Calculations on Ba2Mg2CuAg (Imma, #74) with rVV10 (remark: doubtful: it includes the strain energy of another functional's geometry) yield a mixing energy relative to BaMgCu and BaMgAg in the P4/nmm structure of 4.608 meV per atom.